DFT results

r2SCAN with independent particles and HSE06's gap, where absorption reaches 1 per μm gives Li12B2P3O4(PO4)3 (P2_1) (remark: by direct transitions alone, 0.66 eV above the indirect gap) an E(α = 1 μm⁻¹) of 2.60 eV.

hybrid DFT (HSE06) predicts that Ga4SnGeTe2 (I-42m) has a calculated bandgap of 0.73 eV.

r2SCAN+rVV10 gives NaAgIn2Se4 (P2/c) a lattice thermal conductivity along the most conductive direction at 300 K (BTE, r2SCAN) of 0.99 W/m·K.

DFT (r2SCAN) predicts that HfTi3NbN5 (R3m) has a magnetic moment of 0.00 Bohr magnetons per atom.

DFT (r2SCAN) gives Ba3Ti2O7 (Fmm2) a modulus of rigidity (G) of 53 GPa and a modulus of elasticity in tension of 135 GPa.

HSE06 with spin-orbit coupling where it matters, at 300 K gives LiTlS (R-3m) a hole density-of-states effective mass (HSE06) of 0.66 m_0.

r2SCAN+U predicts that Li4Fe2Cr3V3O16 (Cm) has a heat of formation of -2.26 eV atom⁻¹.

r2SCAN+rVV10 gives Mg2BeTeSe2 (Imm2) a V/N of 24.9 Å³ per atom.

DFT (r2SCAN) gives the (102) surface of Be2GeSiN4 (I-42m) a γ_surf of 2.51 J/m².

hybrid DFT (HSE06) predicts that Cs3VO4 (Pnma) has a calculated bandgap of 5.24 eV.

r2SCAN+rVV10 gives Ru2NbIn (P4/mmm) a magnetic moment of 0.00 Bohr magnetons per atom.

hybrid DFT (HSE06) predicts that AgZnBeAlSe4 (I-4) has a calculated smallest valence-to-conduction band separation at the same k-point of 2.62 eV, a calculated band gap with SOC of 2.51 eV, a volumetric mass density of 4.93 g/cm^3 and an energy relative to competing phases of 26 meV/atom.

Boltzmann equation in r2SCAN, with Ra's mass set to 137.3 gives NaCl-type RaO (temperature: 600, mass of: Ra, mass: 137.3) an average phonon linewidth-to-frequency ratio at 600 K from the r2SCAN Boltzmann transport equation with the mass of one element modified of 39.5 %.

DFT (r2SCAN) gives Na3Au2 (R-3c) a magnetic moment of 0.00 Bohr magnetons per atom.

DFT (r2SCAN) gives Na3SnCl7 (Cm) an optical dielectric constant of 2.46.

DFT (r2SCAN) gives HfZrC (C2/m) a V/N of 16.8 Å³ per atom.

Boltzmann equation in PET-OMat, on a structure that the potential relaxed and DFT didn't gives Mg3FeO4 (Pm-3m) (temperature: 300, grain: 20) a ratio of coherences' conductivity κC to total lattice thermal conductivity at 300 K (Boltzmann equation, machine-learned force field) of 4.27 %, a relative contribution of four-phonon processes to the scattering of heat-carrying modes at 300 K, from the Boltzmann transport equation with a machine-learned potential of 7.9 %, a phonon MFP at 50% of cumulative κL at 300 K from the Boltzmann transport equation with an MLIP of 45.5 nm, a lattice contribution to the a-axis thermal conductivity at 300 K (MLFF + BTE) of 17.83 W/m·K, a bb component of the lattice thermal conductivity tensor at 300 K (BTE with MLIP force constants) of 17.83 W/m·K and a lattice thermal conductivity along the c axis at 300 K (BTE, MLIP) of 17.83 W/m·K.

DFT (r2SCAN) predicts that Ba2Mg4Bi3Sb (P3m1) has a magnetic moment of 0.00 Bohr magnetons per atom.

DFT (r2SCAN) gives BaCaMgWN4 (P21/c) (temperature: 300) a highest directional κL at 300 K (r2SCAN) of 3.78 W/m·K, an average lattice thermal conductivity κL at 300 K without isotope scattering (Boltzmann transport equation, r2SCAN) of 2.85 W/m·K, a four-phonon (4ph) share of scattering among the phonons responsible for heat transport at 300 K from the Peierls–Boltzmann equation in r2SCAN of 12.9 %, a MFP below which phonons contribute 50% of κ_lat at 300 K (r²SCAN, BTE) of 20.5 nm, an aa component of the lattice thermal conductivity tensor at 300 K (BTE with r2SCAN force constants) of 1.82 W/m·K and a κph(300 K) parallel to b from the Peierls–Boltzmann equation at the r²SCAN level of 3.78 W/m·K.

DFT (r2SCAN) gives the NiTi2O5 (110) surface (Cmcm) a VBM depth below vacuum of 6.17 eV.

DD-r2SCANH with spin-orbit coupling predicts that TlGaF6 (R-3) has a calculated bandgap of 7.68 eV.

r2SCAN+rVV10 gives the (11-20) surface of RbCuSe (P-6m2) a γ_surf of 0.42 J/m².

DFT (r2SCAN) gives FeBeSi (Fdd2) a heat of formation of -0.27 eV atom⁻¹.

DFT (r2SCAN) predicts that CdIr2O4 (Fd-3m) has a bulk elastic modulus of 188 GPa.